pristine (100) surface of TiN, reaction [C2H6N]* + Ru(C6H6)(chd) → [C2H6N]Ru(C6H6)* + chd (Ru(C6H6)(chd) = (benzene)(1,3-cyclohexadiene)ruthenium) at a full inhibitor layer of bis(dimethylamino)dimethylsilane (bound by SiMe2(NMe2)2 → SiC4H12N* + C2H6N*; 1.1 per nm²), 1.78 nm² cell by rev-vdW-DF2//r2SCAN+rVV10 (remark: not checked against measurements; from a constrained structure, not a true saddle; its electronic state is in doubt; the true top may be higher) => surface reaction barrier starting from the adsorbed state 2.70 eV
alpha-Al2O3 (space group R-3c, no. 167), interstitial copper, in the lowest form on its migration path by HSE06 (remark: not checked against measurements) => lowest principal value of the force dipole tensor at defect charge q = +1, Fermi level at the top of the valence band (positive when it dilates the crystal) 11.1 eV, middle of the three eigenvalues of the elastic dipole P, charge state q = +1, Fermi level pinned at the VBM, P > 0 for expansion 11.1 eV, largest principal value of the elastic dipole tensor in charge state +1 with the Fermi level at the VBM (positive for lattice expansion) 28.3 eV
the second transition state in the aqueous cleavage of the Ge-Si bond of GeF3-SiH3 (a cluster model of SiGe) by water, 3 further explicit waters, in pure water, associative path; at this point: Ge-Si breaks and 2 H transfers by ωB97M-V/SMD//B3LYP-D4 => Wiberg index of the scissile Ge–Si bond to the leaving group 0.40, IAO atomic charge at the Ge centre 1.65 e, intrinsic atomic orbital (IAO) charge of the departing silicon 0.55 e
HfO2(-111) (monoclinic, hydroxylated, 2.3 terminal OH nm⁻² + 2.3 bridging OH nm⁻²), N atom (in C6H6N; bonded to H and C, and to Hf of the surface; accepting an H bond from O) of the adsorbed product of the step OH* + aniline → NHPh* + H2O, coverage 0.76 per nm² by r2SCAN on r2SCAN+rVV10 geometries (remark: the product may have lower forms) => net Bader charge of the nitrogen atom in the ground state -1.40 e, N Bader charge (core-hole state, incl. hole charge) -1.26 e, adsorbate Bader electron gain in the core-hole state (overstates charge transfer) 0.27
single-layer In2Se3 (α-In2Se3 prototype), at +4% biaxial strain, relaxed from a polar start, fourfold metal below and sixfold above by HSE06 on r2SCAN+rVV10 geometries (remark: not checked against measurements) => valence band maximum at 0.41 of the way from Γ to M relative to the upper vacuum level -7.131 eV, conduction band minimum at Γ relative to the top vacuum level -5.788 eV
amorphous phase of In-Ga-Zn-O with 5:1:3 cation stoichiometry, In atom (bonded to 5 O; 3.59 Å from the defect) at an O vacancy holding two H (charge +2; as one H on metal and a hydroxyl; the missing O was bonded to 3 In and 1 Zn; nearest metals In at 2.0 Å, In at 2.5 Å, In at 2.6 Å, Zn at 2.6 Å and In at 3.6 Å) by r2SCAN (remark: not checked against measurements; a learned potential made the glass; without the cell's charged background, about 0.2 eV higher per unit of positive charge; with the core hole its sign may differ) => initial-state ΔBE(In 1s) vs. the In mean in the defect-free film -0.17 eV, initial-state ΔBE(In 1s) vs. the same atom without the defect 0.14 eV
rutile TiO2, (110) film at +0.5% biaxial strain, space group Ima2, the ideal rutile cell's axes a ≤ b, single domain at 0 K and fixed strain by PBEsol (remark: the same calculation in r2SCAN+rVV10 missed its lab check; undoped rutile TiO2 comes out much too soft) => average static dielectric constant 540, zero-frequency dielectric constant for E ⊥ film plane 288, total (electronic + ionic) dielectric constant along a 254, static dielectric constant along b 254, total (ionic + electronic) dielectric constant in the c direction 1120
hydrolytic cleavage of the silicon–carbon bond of the low-k organosilicate model compound SiF3-CH3 by H3O⁺ in aqueous acid, 2 further explicit waters, etchant at 1 mol/L, associative path by DLPNO-CCSD(T)/CBS//B3LYP-D4 plus ωB97M-V/SMD solvation (remark: this method missed its lab check; the change with temperature is unreliable; probably too high, as the hydronium must stay beside the bond) => log₁₀(k_TST/s⁻¹) per bond (80 °C, [etchant] = 1 M) -18.0, log₁₀(k_TST/s⁻¹) per bond (160 °C, [etchant] = 1 M) -13.9
gaseous HfCpBr2, name: dibromo(cyclopentadienyl)hafnium by ωB97M-V//ωB97X-D3(BJ) => weight of Hf-centered 5d orbitals in the vertical-ionization hole orbital 68 %, weight of Hf-centered 6s orbitals in the vertical-ionization hole orbital 20 %, weight of C-centered 2p orbitals in the vertical-ionization hole orbital 5 %, hole-orbital weight outside the occupied free-atom shells (vertical ionization) 6 %, r_rms (ionized orbital, vertical ionization) 1.6 Å
methyl-functionalized amorphous SiO2 (model of SiOCH) with 2.8 Si-CH3/nm² and 1.4 OH/nm², reaction [CH3O3S]* + Ru(EtCp)2 → EtCp* + [CH3O3S]Ru(EtCp) (Ru(EtCp)2 = bis(ethylcyclopentadienyl)ruthenium) at a full inhibitor layer of methanesulfonic acid (bound by MeSO3H + OH* → CH3SO3* + H2O; 0.7 per nm²), 1.45 nm² cell by ωB97M-V//r2SCAN+rVV10 (remark: not checked against measurements; a higher saddle may lie on the way; from a constrained structure, not a true saddle; one patch of a glass that a learned potential made; the slab may have a lower form) => apparent activation energy relative to the separated reactants 3.40 eV, surface reaction barrier starting from the adsorbed state 4.15 eV
the reaction HBr* → Br* + H* on Al-terminated Al3Ti(110) by r2SCAN+rVV10//rev-vdW-DF2 (remark: not checked against measurements) => reaction energy with each species adsorbed separately -1.51 eV
gas-phase reaction SiF3(NHiPr) → SiF3(NH2) + propene by ωB97M(2)//PBE0-D3(BJ) (remark: not checked against measurements) => reaction enthalpy change, ΔH_rxn (298 K) 69.3 kJ/mol